Computed values

- GaAlAsBi (P3m1, No. 156), same cell size and shape as GaAlAsSb: HSE06 computed VBM–CBM gap 0.00 eV
- CaBiS₂Br (C2/m, No. 12): DD-RSH-CAM computed smallest valence-to-conduction band gap at the same k-point 3.321 eV